First-principles data

When MoW2Se3STe2 (P1) (P1 order with 38% unlike pairs) is calculated with HSE06+D3, the theoretical VBM–CBM gap is 1.40 eV.
When PSeCl (P2_1/m) is calculated with HSE06+D3(BJ), the theoretical VBM–CBM gap is 1.01 eV.
We ran optB88-vdW on ZrHf3O8 (P-4m2) (-2% biaxial strain in the (110) plane) and found that its theoretical VBM–CBM gap is 4.13 eV.
When In3Ba (Pm-3m) is calculated with r²SCAN, the theoretical VBM–CBM gap is 0.00 eV.